Ir4BiAs3S4 (R3) by GGA-PBEsol => bulk modulus 175 GPa
Cd3HgGe2Te8 (C2) by PET-MAD-S 1.6 (machine-learned potential) => bulk modulus 25 GPa